Compound; System; Theory; Remark; Shift in adsorption energy vs. the clean surface (positive if weaker) [eV]
NH3 on Cp-precovered Ru(10-15) (1.8 Cp/nm²); in-plane cell area 1.69 nm²; RPBE//rev-vdW-DF2; "the same calculation in rev-vdW-DF2 missed its lab check on clean surfaces; the clean surface's cell may differ in width"; 0.44